Compound  System  Theory  Remark  Result
the reaction Ni(tmeda)Cl2* → Ni(CH3N(CH2)CH2CH2N(CH3)CH3)Cl2* + H* on Al-terminated Ni2Al3(10-11)  tmeda: tetramethylethylenediamine  RPBE//rev-vdW-DF2  this method puts whole depositions too far uphill; may be bound too weakly, as this method favours another spin  reaction energy (each species adsorbed separately) -0.16 eV
amorphous InGaZnO4 (cooled at 270 K/ps)  Ga atom (neighbours O at 1.82, 1.92, 1.95, 2.00 and 2.02 Å; nearest metal Ga at 2.78 Å; 6.78 Å from the defect) at an O vacancy holding one H (charge 0; as H on metal; the missing O was bonded to 2 In, 1 Ga and 1 Zn; nearest metals Ga at 1.8 Å, Zn at 2.0 Å, In at 2.3 Å, In at 3.6 Å and In at 3.7 Å)  LAK on r2SCAN geometries  not checked against measurements; a learned potential made the glass; the isotropic part lacks core polarization; this form is never the stable one in HSE06  isotropic ⁶⁹Ga hyperfine coupling 73.0 MHz; principal ⁶⁹Ga hyperfine value (smallest in size) 69.0 MHz; principal ⁶⁹Ga hyperfine value (middle in size) 69.1 MHz; principal ⁶⁹Ga hyperfine value (largest in size) 80.9 MHz
reaction CoCp(CO)2* → CoCp(CO)* + CO* on Si-terminated CoSi2(111) precovered with 16.1 Si per nm²  A = 1.49 nm²  optB88-vdW//rev-vdW-DF2  the same calculation in rev-vdW-DF2 missed its lab check on clean surfaces' barriers  activation barrier from the adsorbed reactant 0.82 eV; energy of the transition state relative to the gas-phase reactant -0.14 eV; energy of the transition state less that on the clean surface, both relative to the gas 0.30 eV
CH2F2 adsorbed on the clean m-HfO2(-111) surface  undissociated, 0.76 molecules/nm²  r2SCAN+rVV10  -  shortest bond from adsorbate F to surface Hf 2.47 Å; largest change in C-F bond length on adsorption 0.027 Å; largest change in C-H bond length on adsorption -0.005 Å
uncovered (110) face of tungsten  C atom (bonded to 2 H and 2 C) of intact adsorbed Si(nPr)Cl3, surface coverage 0.88 nm⁻²  PBEsol ΔSCF on r2SCAN+rVV10 geometries  not checked against measurements; at best metastable, as a reacted form is lower  core-level C 1s binding-energy shift (relative to C bonded to 2 H and 2 C in gaseous Si(nPr)Cl3, after adding the adsorbate-free surface's work function) -0.99 eV
oxygen vacancy near the HfO2/GaN(0001) interface  1.5 Å deep in a-HfO2 on N-face GaN (000-1), interface 2, 3 Hf neighbours  TASK  one site in one model; a nearby site is lower; a lower state of another sort isn't counted; the defect moves or rebonds away from this site; a lower structure may be missing; the same calculation in HSE06 missed its lab check  effective correlation energy U (charge +1) 2.39 eV
amorphous In-Zn oxide (In:Zn = 1:3)  Zn atom (bonded to 4 O; 3.49 Å from the defect) at an O vacancy (charge +2; the missing O was bonded to 2 In and 1 Zn; nearest metals In at 2.4 Å, In at 2.4 Å, Zn at 2.7 Å, Zn at 3.0 Å and Zn at 3.4 Å)  r²SCAN  not checked against measurements; a learned potential made the glass; without the cell's charged background, about 0.2 eV higher per unit of positive charge; with the core hole its sign may differ  initial-state Zn 1s binding-energy shift (relative to its element's mean in the defect-free film) -0.34 eV; initial-state Zn 1s binding-energy shift (relative to the same atom without the defect) -0.18 eV
amorphous In-Ga-Zn oxide (In:Ga:Zn = 2:3:1)  H atom (of a hydroxyl; nearest O at 1.004 and 1.68 Å; its O has Zn at 1.94 Å (which has 5 O), In at 2.05 Å (6 O), In at 2.52 Å (6 O)) at interstitial H (charge -1; as a hydroxyl; nearest metals Ga at 2.3 Å, Zn at 2.5 Å, In at 2.6 Å, Ga at 3.1 Å and In at 3.1 Å)  HSE06 on r2SCAN geometries  such values missed their lab check, which had only other elements; a learned potential made the glass; metals trap two of the electrons, and in HSE06 such forms are almost never as stable as charge +1; includes a lasting rearrangement of the glass  quadrupole coupling C_Q of ²H 0.180 MHz; field-gradient asymmetry η 0.05
layer of (001)-oriented m-HfO2 with an amorphous SiO2 underlayer  Hf atom (bonded to 6 O at 2.04 to 2.17 Å; 2.2 Å from the defect's centre; 6.2 Å into the monoclinic HfO2 from the other interface) at an O vacancy (charge +1; spin moment 1 μB; 5.9 Å into the monoclinic HfO2 from the interface) in a stack  PBEsol ΔSCF on HSE06 geometries  atoms' shifts narrowly missed their lab check; one small model of the interface; the mean of any spin-split line; includes a move of the unpaired electrons, which photoemission may not show; the frozen core made Hf's shifts 21% too large in test molecules  core-level Hf 4f binding-energy shift (relative to the mean line inside the monoclinic HfO2 without the defect) 0.07 eV
gaseous PtOCl  name: chlorooxoplatinum  binary-encounter-Bethe (BEB) theory on G0W0 levels//ωB97X-D3(BJ)  not checked against measurements; a ground state's spin is unsure; spin-contaminated  electron-impact ionization rate coefficient (Maxwellian electrons, kT = 2 eV) 2e-16 m³/s; electron-impact ionization rate coefficient (Maxwellian electrons, kT = 3 eV) 1.8e-15 m³/s; electron-impact ionization rate coefficient (Maxwellian electrons, kT = 5 eV) 1.3e-14 m³/s; electron-impact ionization rate coefficient (Maxwellian electrons, kT = 10 eV) 7e-14 m³/s
ferroelectric orthorhombic (Pca2_1) Hf0.5Zr0.5O2 with 1.56% uncompensated oxygen vacancies (per O site)  ε = +2% (biaxial), (111) film, Hf16Zr16O63 SQS supercell, uniform P reversal along the tetragonal-mediated path  r2SCAN+rVV10  -  mean travel of the anions relative to the cations 0.546 Å; effective charge of an anion over its travel -1.95 e
Ir(Hf) Σ11 (113)/[1-10] symmetric tilt grain boundary, fcc Ir host with Hf at the boundary  0.86 nm² per solute atom  RPBE  the same calculation in r2SCAN missed its lab check  segregation energy from a substitutional site in bulk Ir (negative if bound) (most stable site) -0.32 eV